WVHf [P3m1]; r²SCAN; average volume per atom: 16.8 Å³ per atom